Calculated properties

Compound & Method & Remark & Adatom adsorption energy E_ads (gas-phase atom as zero, negative if bound) [eV] \\
\hline
Cr on 1L 1T-SnS2 (one adsorbed atom) & PBEsol & the same calculation in r2SCAN+rVV10 missed its lab check on metal adatoms; a closer site of lower spin may have been missed; the program warned about an electronic state & -3.830 \\
single adatom of Sn on a one-layer-thick MoTe2 sheet & PBEsol & the same calculation in r2SCAN+rVV10 missed its lab check on metal adatoms; functionals disagree on its spin & -1.275 \\
single Nb adatom on clean TiC(100) & rev-vdW-DF2 & the same calculation in r2SCAN+rVV10 missed its lab check on metal adatoms & -5.149 \\
isolated Co adatom on Ta(110) with 25% Si in the top layer & RPBE & the same calculation in r2SCAN+rVV10 missed its lab check on metal adatoms; the adatom is metastable, as it's lower once it enters or rearranges the surface; probably depends on the cell's size; the added element's arrangement is assumed & -4.537 \\